Calculated properties

Calculations on Nb on Zn's site in MgZn3Se4 (space group P-43m) (an ordered alloy) with r²SCAN with HSE06 band edges yield a lowest stable defect charge state of 0.00 e. With r²SCAN+rVV10//rev-vdW-DF2, we obtain for CHOH adsorbed on the Ir(111) surface with 1.9 preadsorbed EtCp ligands per nm² (surface cell area 1.61 nm²) (remark: the same calculation in rev-vdW-DF2 missed its lab check on clean surfaces) a formation energy w.r.t. CH4(g) + H2O(g) + H2(g) of 1.20 eV. Calculations on the reaction Pt(CH3)2(CO)2* → Pt(CH3)2(CO)* + CO* on Si-terminated PtSi(011) (axes b < a < c) precovered with 5.7 Cl per nm² (surface cell area 1.58 nm²) with harmonic transition-state theory on rev-vdW-DF2 (remark: this method missed its lab check on clean surfaces' barriers; the surface itself rearranges; may be too fast, as any rise to the separated fragments isn't counted) yield a log10 of the rate constant of the forward reaction in s⁻¹ at 200 °C of 0.4, a log10 of the rate constant of the forward reaction in s⁻¹ at 300 °C of 2.7 and a log10 of the rate constant of the forward reaction in s⁻¹ at 400 °C of 4.3. Calculations on sulfur trapped by the titanium vacancy in TiSi (space group Pnma) with PBEsol on rescaled r²SCAN geometries (remark: not checked against measurements) yield a log10 of the vacancy concentration per host atom required to trap 50% of the S at 100 °C of -40.9, a log10 of the vacancy concentration per host atom required to trap 50% of the S at 400 °C of -22.9 and a log10 of the vacancy concentration per host atom required to trap 50% of the S at 800 °C of -14.6. Calculations on the third reaction intermediate for H3PO4-induced rupture of the Si-O bond in a Si(OSiH3)2(OCH3)-OSiH3 cluster representing SiO2, in aqueous solution (3 further explicit waters, etchant at 1 mol/L, associative path; at this point: adduct) with B3LYP-D4/C-PCM yield an interatomic distance r(Si-O) for the bond to the departing group of 1.994 Å. With ωB97M-V/SMD//B3LYP-D4, we obtain for the aqueous cleavage of the Si-P bond of SiH2(OH)-PH2 (a cluster model of phosphorus-doped silicon) by water (helped by H3PO4) (1 M etchant, 3 more waters treated explicitly, associative channel) (remark: this method missed its lab check; the change with temperature is unreliable) a Gibbs free energy barrier at 80 °C (largest rise from the reactants or any preceding minimum) of 90.3 kJ mol⁻¹, a common logarithm of the transition-state theory (TST) rate per bond per second in 1 molar etchant at 80 °C of -0.5, a Gibbs free energy barrier at 160 °C (largest rise from the reactants or any preceding minimum) of 105.6 kJ mol⁻¹ and a common logarithm of the transition-state theory (TST) rate per bond per second in 1 molar etchant at 160 °C of 0.2. With r²SCAN molecular dynamics, we obtain for the recoil ejection of Al from the surface of H-modified Al(111) (29.0 H nm⁻² added to the bare surface) (kick along the outward normal to the Al atom, which has 6 Al-H and 1 Al-Al bonds to the surface and lies 1.93 Å below the highest atom, 0.83 nm² cell at 0 K, one trajectory after a recoil of 6.317 eV) a ΔE_pot(t = 8.21 fs) of 0.81 eV, a ΔE_pot(t = 17.69 fs) of 1.59 eV, a ΔE_pot(t = 27.1 fs) of 2.06 eV, a ΔE_pot(t = 37.51 fs) of 2.55 eV, a ΔE_pot(t = 48.7 fs) of 3.23 eV and a ΔE_pot(t = 65.25 fs) of 3.74 eV. With r²SCAN, we obtain for C diffusion along the coincidence interface of Cu(111) with C-terminated 3C-SiC(-1-1-1) (coincidence-site match of 13:9 surface cells, θ = 13.9°, SiC strain -1.4%, -1.4%) (remark: this method missed its lab check; an idealized interface) an activation energy Q for diffusion parallel to [-101], incl. any defect formation of 1.19 eV, an activation energy Q for diffusion parallel to [1-21], incl. any defect formation of 1.19 eV, an activation energy in the easiest direction minus the bulk value of 0.03 eV and an activation energy in the easiest direction minus the bulk value, plus the segregation energy of -0.28 eV. With r²SCAN, we obtain for the point defect S(C) in C (space group Fd-3m) (spin magnetic moments of 0 and 1 μB in charge states +2 and +1, respectively) (remark: such values missed their lab check) a photoluminescence linewidth at 0 K for recombination of a conduction-band electron with the defect in charge state +2 of 0.33 eV and a full width at half maximum of the emission band at 0 K for hole capture at charge +1 of 0.45 eV. With r²SCAN, we obtain for calcium-doped ZnO, hexagonal BN-like polymorph with planarity enforced, 8.33% cation-site doping (in-plane lattice fixed to that of wurtzite (0001) at +2% biaxial strain, one Zn44Ca4O48 special quasirandom structure) (remark: not checked against measurements) a total energy relative to the wurtzite-structure film of 133.3 meV per formula unit. With RPBE//rev-vdW-DF2, we obtain for the reaction Al(CH3CH(CH2)CH3)2(dmap)* → Al(CH3CH(CH2)CH3)2* + dmap* on Al-terminated NiAl(100) (dmap: 1-dimethylamino-2-propoxide) an Ea from the adsorbed reactant of 0.29 eV and a transition-state energy referenced to the vapour-phase reactant of -0.05 eV. Calculations on the band of the O-H stretch of OH bonded to Si (2 modes per cell) at the reacting site before the step O-H* + HfCl4 → O-HfCl3* + HCl on trimethylsilylated α-cristobalite SiO2(101) (2.4 OSiMe3/nm², 2.4 OH/nm²) (cell area 1.6 nm²) with r²SCAN+rVV10 (remark: such values missed their lab check in r2SCAN+rVV10; one of several forms of this termination) yield an intensity-weighted mean harmonic frequency of 3793 1/cm, an anharmonicity-corrected wavenumber (Morse model) of 3605 1/cm and a harmonic frequency with H replaced by D of 2762 1/cm.